Computed values

When tin(II) oxide (SnO) [Pca2_1] is calculated with r2SCAN+rVV10 and r2SCAN, the elastic tensor component C44 is 15.0 GPa, the elastic tensor component C55 is 31.9 GPa and the elastic tensor component C66 is 9.6 GPa.

When BaSr2Mn2Si4O14 [C2] is calculated with r2SCAN+U and HSE06, the elastic tensor component C11 is 182 GPa, the elastic tensor component C12 is 72.4 GPa, the elastic tensor component C13 is 62.1 GPa, the elastic tensor component C22 is 215 GPa, the elastic tensor component C23 is 62.0 GPa and the elastic tensor component C33 is 175 GPa.

When CHKN2 [P212121] is calculated with r2SCAN+rVV10 and r2SCAN, the elastic tensor component C11 is 44.7 GPa, the elastic tensor component C12 is 20.9 GPa, the elastic tensor component C13 is 23.0 GPa, the elastic tensor component C22 is 43.6 GPa, the elastic tensor component C23 is 18.5 GPa and the elastic tensor component C33 is 42.2 GPa.

When BaP2O6 [P212121] is calculated with DFT (r2SCAN), the elastic tensor component C11 is 133 GPa, the elastic tensor component C12 is 32.3 GPa, the elastic tensor component C13 is 25.2 GPa, the elastic tensor component C22 is 77.3 GPa, the elastic tensor component C23 is 23.7 GPa and the elastic tensor component C33 is 83.7 GPa.

We ran DFT (r2SCAN) on Na5Nd4Ge4O16F [I-4] and found that its elastic tensor component C16 is -0.8 GPa.

When YP3O9 [Cc] is calculated with DFT (r2SCAN), the elastic tensor component C44 is 31.1 GPa, the elastic tensor component C55 is 25.6 GPa, the elastic tensor component C66 is 35.5 GPa, the elastic tensor component C15 is -17.7 GPa, the elastic tensor component C25 is -2.4 GPa and the elastic tensor component C35 is -3.0 GPa.

When In5P3S3 [Pmm2] is calculated with r2SCAN+rVV10 and r2SCAN, the elastic tensor component C44 is 18.5 GPa, the elastic tensor component C55 is 30.6 GPa and the elastic tensor component C66 is 5.2 GPa.

When LaBi3Ti3O12 [Pc] is calculated with DFT (r2SCAN), the elastic tensor component C11 is 132 GPa, the elastic tensor component C12 is 67.8 GPa, the elastic tensor component C13 is 53.9 GPa, the elastic tensor component C22 is 214 GPa, the elastic tensor component C23 is 25.7 GPa and the elastic tensor component C33 is 189 GPa.

We ran DFT (r2SCAN) on keutschite (AgCu2AsS4) and found that its elastic tensor component C11 is 98.0 GPa, its elastic tensor component C12 is 66.7 GPa, its elastic tensor component C13 is 63.4 GPa, its elastic tensor component C33 is 89.2 GPa, its elastic tensor component C44 is 31.1 GPa and its elastic tensor component C66 is 41.1 GPa.

When MgMnTe2 [P-4m2] is calculated with r2SCAN+rVV10 and PBEsol+U, the elastic tensor component C11 is 60.1 GPa, the elastic tensor component C12 is 25.8 GPa, the elastic tensor component C13 is 35.6 GPa, the elastic tensor component C33 is 50.7 GPa, the elastic tensor component C44 is 17.2 GPa and the elastic tensor component C66 is 7.8 GPa.

When Cu2SiSe3 [Cmc2_1] is calculated with DFT (r2SCAN), the elastic tensor component C44 is 24.6 GPa, the elastic tensor component C55 is 27.3 GPa and the elastic tensor component C66 is 30.5 GPa.

We ran r2SCAN+rVV10 and HSE06 on MnC6N2H4Br2 [P2_1] and found that its elastic tensor component C11 is 31.4 GPa, its elastic tensor component C12 is 12.2 GPa, its elastic tensor component C13 is 6.7 GPa, its elastic tensor component C22 is 47.9 GPa, its elastic tensor component C23 is 14.0 GPa and its elastic tensor component C33 is 12.6 GPa.

We ran r2SCAN+rVV10 and r2SCAN on Ba(OH)2·H2O [Pmc21] and found that its elastic tensor component C44 is 15.6 GPa, its elastic tensor component C55 is 21.3 GPa and its elastic tensor component C66 is 25.8 GPa.

We ran DFT (r2SCAN) on CaB3O5(OH) [Pna2_1] and found that its elastic tensor component C11 is 197 GPa, its elastic tensor component C12 is 80.4 GPa, its elastic tensor component C13 is 61.8 GPa, its elastic tensor component C22 is 155 GPa, its elastic tensor component C23 is 62.8 GPa and its elastic tensor component C33 is 192 GPa.

When NiCr2GeO6 [R3] is calculated with r2SCAN+U and HSE06, the elastic tensor component C15 is 7.6 GPa.

We ran r2SCAN+rVV10 and r2SCAN on Ag3Ga3SiSe8 [P-4] and found that its elastic tensor component C16 is 0.4 GPa.